[RPBE] SnHfGeSiO8 [P2, monoclinic] (remark: doubtful: it includes the strain energy of another functional's geometry): energy of mixing ΔE_mix (reference states: SnGe2SiO8 and SnHf2SiO8, both in space group P2) = 37.68 meV atom⁻¹